DFT results

We ran DFT (r2SCAN) on GdScO2 in R-3m, no. 166 (on the lattice of LuScO2) and found that its magnetic moment is 1.7 μ_B/atom.
We ran hybrid DFT (HSE06) on KZn4Sb3 in P4/mmm, no. 123 and found that its computed E_gap is 0.0 eV.